Calculated properties

At the DFT (r2SCAN) level, Ta2Ru2CN [Pm] shows an avg. NN distance at the Ta site (3 neighbors) of 2.127 Å.